Computed values

| Crystal | Symmetry | Case | Method | Remark | Result |
|---|---|---|---|---|---|
| WRh4Pt4 | I4/mmm | (001) surface, 3.9 Å film | LDA | doubtful | density of states N(E) averaged over approximately EF ± 0.2 eV 1.064 states/eV per atom |
| IrCo2Al4 | R-3m | (0001) surface, 6.5 Å film | HSE12s | - | density of states N(E) averaged over approximately EF ± 0.2 eV 0.657 states/eV per atom |
| Pt2GeSi | Pmc21 | (010) surface, 12.0 Å film | PBEsol | - | density of states N(E) averaged over approximately EF ± 0.2 eV 0.443 states/eV per atom |
| SrPdMnGe₂ | I-4m2 | - | HSE06 | - | density of states N(E) averaged over approximately EF ± 0.2 eV 0.332 states/eV per atom; spin polarization near the Fermi level 22.59 %; maximum local spin moment 4.053 Bohr magnetons |
| IrNi₅Zn₆ | Cmmm | (010) face, 12.2 Å thick film | HSE06 | - | density of states N(E) averaged over approximately EF ± 0.2 eV 0.325 states/eV per atom |
| PtZn₃ | Pmmn | (100) face, 8.7 Å thick film | optB86b-vdW | - | density of states N(E) averaged over approximately EF ± 0.2 eV 0.328 states/eV per atom |
| Y₃AgZn₂ | P4/mmm | (101) face, 13.4 Å thick film | PBEsol | - | density of states N(E) averaged over approximately EF ± 0.2 eV 0.960 states/eV per atom |
| Ba₃Au₄Cu₂ | C2/m | (010) face, 9.2 Å thick film | r2SCAN | - | density of states N(E) averaged over approximately EF ± 0.2 eV 0.333 states/eV per atom |
| In₅N₂As₂Sb | Cm | - | PBEsol | - | density of states N(E) averaged over approximately EF ± 0.2 eV 0.132 states/eV per atom; modulus of rigidity (Hill average) 26.65 GPa; modulus of elasticity (Hill average) 70.94 GPa; Poisson's ratio (Voigt–Reuss–Hill average) 0.331; calculated Vickers hardness (empirical relation) 4.024 GPa; longitudinal acoustic velocity (polycrystalline average) 4.096 km s⁻¹ |
| MoRuAl | I4mm | - | r2SCAN+SOC | - | density of states N(E) averaged over approximately EF ± 0.2 eV 0.490 states/eV per atom; mean carrier speed at the Fermi energy 4.559 10⁵ m/s |
| Y₄CuIn | P2₁/m | (010) face, 3.5 Å thick film | PBEsol | - | density of states N(E) averaged over approximately EF ± 0.2 eV 1.422 states/eV per atom |
| V₃Mo₃Si₂ | R32 | - | vdW-DF3-opt2 | - | density of states N(E) averaged over approximately EF ± 0.2 eV 0.422 states/eV per atom |
| Ir₃Rh₃Pt | R-3 | (0001) face, 8.8 Å thick film | r2SCAN+SOC | - | density of states N(E) averaged over approximately EF ± 0.2 eV 1.226 states/eV per atom |
| VNiGe | Pnma | (001) face, 3.5 Å thick film | PBEsol | - | density of states N(E) averaged over approximately EF ± 0.2 eV 1.164 states/eV per atom |
| W3Mo3Al2 | R32 | (10-10) surface, 10.1 Å film | HISS | - | density of states N(E) averaged over approximately EF ± 0.2 eV 0.407 states/eV per atom |
| PtAgCu₂ | P4/mmm | - | HISS | - | density of states N(E) averaged over approximately EF ± 0.2 eV 0.231 states/eV per atom; mean carrier speed at the Fermi energy 12.11 10⁵ m/s |